Calculated properties

rev-vdW-DF2 predicts that trigonal ordered SnMoS$_{0.5}$Se$_{3.5}$ [P3m1, No. 156] ((11-20)-plane biaxial strain: +0.8%) has a lattice parameter a of 3.489 Å, a lattice parameter c of 26.21 Å, a ρ of 6.129 g/cc, an average nearest-neighbor distance of 2.643 Å, a shortest Mo–neighbor distance in the first coordination shell of 2.478 Å and a maximum first-shell bond length around molybdenum of 2.600 Å.